First-principles data

PBEsol on rescaled r2SCAN geometries gives cleavage fracture on a (111) plane decorated with Si_Ir substitutional defects in iridium [Fm-3m, cubic] (silicon sheet concentration 3.91/nm², equivalent to 1 in every 4 primitive planar cells, neutral supercell, split at an interlayer distance of 2.22 Å) (remark: not checked against measurements) a relaxed work of separation (both faces together) of 4.93 J/m². PBEsol on rescaled r2SCAN geometries predicts that cleavage through a sheet of Hf on Rh sites in the (111) plane of Rh [Fm-3m] (4.0 Hf per nm² or 1 per 4 primitive cells of the plane, neutral cell, cut between atomic planes 2.19 Å apart) (remark: not checked against measurements; may be of another magnetic state) has a relaxed work of separation (both faces together) of 4.87 J/m². r2SCAN+rVV10 on r2SCAN geometries predicts that cleavage along the (10-10) plane of tantalum mononitride [P-62m, hexagonal] (ε polymorph, d = 1.50 Å between the separated planes, top layer Ta and N on one side, Ta on the other) (remark: not checked against measurements; r2SCAN probably overstates the clean faces' magnetism; may depend on the slab's thickness) has a relaxed work of separation (both faces together, in the 1×1 cell) of 7.19 J/m². PBEsol on rescaled r2SCAN geometries gives cleavage along the (10-10) plane of AlTi2N [P63/mmc, hexagonal] (MAX-phase structure, a corrugated cut whose sides interlock by 0.86 Å, with Al outermost on both sides) (remark: not checked against measurements) a relaxed work of separation (both faces together, in the 1×1 cell) of 3.99 J/m². PBEsol on rescaled r2SCAN geometries predicts that cleavage on the (001) plane of PdSi [Pnma] (MnP-type structure, axes b < a < c, cut between atomic planes 0.89 Å apart, with Si outermost on both sides) (remark: not checked against measurements) has a relaxed work of separation (both faces together, in the 1×1 cell) of 3.64 J/m², a rigid work of separation (both faces together, unrelaxed) of 3.83 J/m² and a peak traction (in rigid separation, estimated at r2SCAN's peak opening) of 25.4 GPa. r2SCAN+rVV10 on r2SCAN geometries predicts that cleavage fracture on a (0001) plane decorated with Co_Ru substitutional defects in ruthenium metal [P63/mmc, hexagonal] (Co areal density 15.79 nm⁻², i.e. 1 per 2D primitive cell, uncharged cell, interlayer spacing 2.13 Å at the cut) (remark: not checked against measurements) has a relaxed work of separation (both faces together) of 5.49 J/m². RPBE on rescaled r2SCAN geometries predicts that cleavage along the (110) plane of tantalum trialuminide [I4/mmm, tetragonal] (TiAl3-type (D022) structure, stepped fracture surface in a 5.42 by 8.50 Å supercell) (remark: not checked against measurements) has a relaxed work of separation (both faces together, for the lowest structure found in r2SCAN) of 3.39 J/m². DFT-r2SCAN predicts that cleavage on the (211) plane of Nb [Im-3m] (with a stepped cut in a cell of 2.86 × 9.34 Å) (remark: not checked against measurements; r2SCAN probably overstates the clean faces' magnetism) has a relaxed work of separation (both faces together, for the lowest structure found in r2SCAN) of 4.88 J/m².